{"formula": "ordered CoNiGe0.5Si1.5", "sg": "Pm, monoclinic", "xc": "PBEsol", "mean distance from Ni to its 10 nearest neighbours [Å]": 2.502}
{"formula": "ordered NiPdSi0.5Ge1.5", "sg": "Pm, monoclinic", "case": "2/2 superlattice", "xc": "r2SCAN", "mean distance from Ni to its 10 nearest neighbours [Å]": 2.583, "mean distance from Pd to its 10 nearest neighbours [Å]": 2.695}